vdW-DF-C09 predicts that the (100) surface of Pd3Se2 in Cmcm (3.6 Å film) has a N(E) within ~0.2 eV of E_F of 0.622 states/eV per atom.

HSE06 gives the (0 0 1) surface plane of Ca3Pt4Ga2 in C2/m (16.9 Å film) (remark: doubtful) a N(E) within ~0.2 eV of E_F of 0.365 states/eV per atom.

rev-vdW-DF2 predicts that the (1 0 1) surface plane of BaRh2B2 in I4/mmm (11.0 Å film) has a N(E) within ~0.2 eV of E_F of 0.464 states/eV per atom.

r2SCAN+D3(BJ)-ATM predicts that the (11-20) surface plane of CaNbO3 in R3c (8.3 Å film) has a N(E) within ~0.2 eV of E_F of 0.353 states/eV per atom.

rev-vdW-DF2 predicts that a sheet of NbW3S7Se in Cm (2 layers) has a N(E) within ~0.2 eV of E_F of 0.333 states/eV per atom.

SCAN+rVV10 predicts that the (0 0 1) surface plane of TiGa in I41/amd (9.6 Å film) has a N(E) within ~0.2 eV of E_F of 0.733 states/eV per atom.

r2SCAN+SOC predicts that the (0 1 0) surface plane of In2Au2Sn in P21/m (9.4 Å film) (remark: doubtful) has a N(E) within ~0.2 eV of E_F of 0.468 states/eV per atom.

r²SCAN gives the (0 1 0) surface plane of Ba2Zn2Al in C2/m (7.4 Å film) (remark: doubtful) a N(E) within ~0.2 eV of E_F of 0.656 states/eV per atom.

SOGGA gives the (1 0 0) surface plane of WRh3 in I4/mmm (3.8 Å film) a N(E) within ~0.2 eV of E_F of 1.349 states/eV per atom.

HSE06 gives the (001) surface of Y4Ge2N in I4/mmm (15.1 Å film) a N(E) within ~0.2 eV of E_F of 0.499 states/eV per atom.

LDA predicts that a (11-20) film of PdAgSn2 (about 10 Å thick) has a N(E) within ~0.2 eV of E_F of 0.439 states/eV per atom.

PBEsol predicts that the (10-10) surface plane of Mg5In in R32 (4.7 Å film) has a N(E) within ~0.2 eV of E_F of 0.592 states/eV per atom.